DFT results

PBEsol predicts that Ga2S2Te in No. 9 (+3% uniaxial deformation along [100]) has a lowest optical phonon frequency at Γ (imaginary shown as negative) of 49.84 1/cm. MACE-MPA-0 (machine-learned potential) predicts that Gd3ScS in Pm-3m has a lowest optical phonon frequency at Γ (imaginary shown as negative) of 39.16 1/cm.